Simulation summary

r2SCAN meta-GGA run on orthorhombic magnesium heptaboride (MgB7) (Imma) finished: shear modulus G = 195 GPa, Young's modulus of elasticity = 435 GPa
r2SCAN meta-GGA run on tetragonal SrNb4O6 (P4/mmm), neutral oxygen vacancy (V_O) finished: change in net spin moment caused by a single vacancy = 0.00 Bohr magnetons
derived from a search for surface states (r2SCAN) run on Mg3SbN (Pm-3m) (remark: may differ on a face or cut of like energy) finished: surface-to-bulk band gap ratio (semilocal DFT) = 99 %
r2SCAN meta-GGA run on hexagonal Zr2V3Ni (P63/mmc) finished: maximum on-site magnetic moment = 0.80 Bohr magnetons, saturation magnetisation μ_0M_s = 0.00 T, spin polarization ratio at the Fermi energy (absolute value) = 0.00 %, energetic preference for ferromagnetism over the lowest-lying alternative ordering = -12 meV per magnetic atom
r2SCAN+rVV10 run on monoclinic NiAsSe3 (C2/m) finished: V/N = 22.3 Å³ per atom
r2SCAN meta-GGA run on monoclinic Pb2Zr3S8 (C2/m) finished: shear modulus G = 20 GPa, Young's modulus of elasticity = 52 GPa
r2SCAN+rVV10 run on Ca2Ta2O7 (Fd-3m) finished: ρ = 6.53 g cm⁻³, energy relative to competing phases = 16 meV per atom, cohesive energy of the solid = 7.09 eV atom⁻¹
r2SCAN meta-GGA run on DyPd7Au4 (P-1) (remark: 4f moments left out) finished: magnetic moment per atom = 0.00 μB per atom
r2SCAN meta-GGA run on tetragonal ZrTa2N (P4/nmm) finished: shear modulus G = 91 GPa, Young's modulus of elasticity = 241 GPa
r2SCAN meta-GGA run on orthorhombic Sr23RhHf4O32 (Amm2) finished: ρ = 5.39 g cm⁻³, energy relative to competing phases = 70 meV per atom, cohesive energy of the solid = 5.78 eV atom⁻¹
r2SCAN meta-GGA run on tetragonal lithium zinc thiophosphate (LiZnPS4) (I-4) finished: ΔHf = -0.77 eV atom⁻¹
r2SCAN meta-GGA run on monoclinic Mg4Al3Cr4AsS16 (P2/m) finished: V/N = 19.1 Å³ per atom